Computed values

Formula & Symmetry & System & Method & Remark & E$_{vac}$ − E$_{F}$ [eV] \\
\hline
Ag$_{2}$Ba$_{4}$O & No. 11 & (0 1 0)-oriented surface, slab thickness = 11.7 Å & GGA-PBEsol & - & 2.27 \\
YSi2 & - & (10-11) film, about 8 Å thick & HSE & doubtful & 4.08 \\
Ga$_{3}$PdSc$_{2}$ & No. 194 & (10-10)-oriented surface, slab thickness = 4.6 Å & GGA-PBEsol & - & 3.58 \\
Nb$_{3}$W & No. 166 & (0001)-oriented surface, slab thickness = 3.7 Å & HSE & - & 3.69 \\
Au$_{3}$Bi$_{2}$Mg$_{8}$ & No. 65 & (0 1 0)-oriented surface, slab thickness = 21.9 Å & WC & - & 4.09 \\
AgAu$_{3}$Sn & No. 15 & (1 1 0)-oriented surface, slab thickness = 9.1 Å & GGA-PBEsol & - & 4.70 \\
N$_{3}$Ti$_{4}$ & No. 139 & (1 0 0)-oriented surface, slab thickness = 8.4 Å & HISS & - & 2.62 \\
GaNiRuV & No. 119 & (1 0 0)-oriented surface, slab thickness = 7.6 Å & DFT-LDA & - & 4.92 \\
Ge$_{2}$Mg$_{2}$Rh$_{3}$ & No. 166 & (10-11)-oriented surface, slab thickness = 7.2 Å & WC & - & 4.10 \\
As$_{2}$BaCrCu & No. 119 & (1 0 0)-oriented surface, slab thickness = 4.1 Å & MVS & - & 4.41 \\
Fe$_{4}$GaZn & No. 12 & (0 1 0)-oriented surface, slab thickness = 6.0 Å & HSE & - & 4.58 \\
CrRh & No. 123 & (1 1 0)-oriented surface, slab thickness = 7.4 Å & v2-sregTM & - & 4.59 \\
Ag$_{3}$F$_{8}$Zn$_{2}$ & No. 12 & (0 1 0)-oriented surface, slab thickness = 9.6 Å & HSE12s & - & 7.87 \\
Cu$_{2}$Sc$_{2}$Zn & No. 127 & (1 0 0)-oriented surface, slab thickness = 10.5 Å & mBEEF & - & 3.22 \\
ordered InAs$_{0.5}$Sb$_{0.5}$ & No. 129 & (1 0 0)-oriented surface, slab thickness = 5.7 Å & r²SCAN & - & 4.45 \\
InPt$_{5}$ & - & film with its surfaces parallel to the (010) planes, t ≈ 12 Å, outermost Pt atoms replaced with Cu & r²SCAN & - & 4.05 \\